v2-sregTM run on PtBi2Se (space group R-3m), neutral Bi vacancy, 28-atom cell finished: mean density of states in a window of roughly ±0.4 eV centred on EF = 0.470 states/eV per atom
PBEsol run on MgLaZnIn2 (space group I-4m2), neutral Va_In, supercell of 25 atoms finished: mean density of states in a window of roughly ±0.4 eV centred on EF = 0.498 states/eV per atom
r2SCAN+D3(BJ) run on 3R-TaSe2 (space group R3m), In substituting for Ta, 8.33% In (remark: doubtful: the cells may differ in a second way, such as a distortion that only some of them made, so their differences needn't come from the stated change) finished: mean density of states in a window of roughly ±0.4 eV centred on EF = 0.461 states/eV per atom
r²SCAN run on Rb2LaOsO6 (space group Fm-3m) finished: mean density of states in a window of roughly ±0.4 eV centred on EF = 0.467 states/eV per atom